Crystal, Symmetry, Functional, Remark, Result
Ba2Ag2Te3, R-3m, G0W0 with the Wannier-Mott model (from r²SCAN), with the binding by the Wannier-Mott model, calculated optical gap by G0W0 and the Bethe-Salpeter equation 2.28 eV
Hg3TaOF5, P1, G0W0 with the Bethe-Salpeter equation (from r²SCAN), -, calculated optical gap by G0W0 and the Bethe-Salpeter equation 3.66 eV; energy of the lowest direct exciton by G0W0 and the Bethe-Salpeter equation 3.72 eV; calculated binding energy of the exciton that the optical gap counts 0.49 eV